When an O atom (neighbours Ga at 1.81 Å (which has 4 O), Ga at 1.89 Å (4 O), Zn at 2.04 Å (4 O)) in low-density a-InGaZnO4 (ρ = 4.75 g/cm³) (quenched, defect-free, sample ID 4, 1 eV broadening applied, energy calibrant: measured ZnO peak) is calculated with r²SCAN with half a core hole (remark: not checked against measurements; a learned potential made the glass), the absolute height of the 1st of 2 peaks in the oxygen K-edge absorption spectrum is 1.21 Mb and the O K-edge absorption cross section at the 2nd of 2 peaks is 1.11 Mb.